With HISS, we obtain for Cu2NiSnO4 (P2/m) a calculated largest Eg near the Fermi energy of 2.829 eV, a calculated occupied-unoccupied gap of 2.829 eV and a maximum local spin moment of 1.765 μ_B.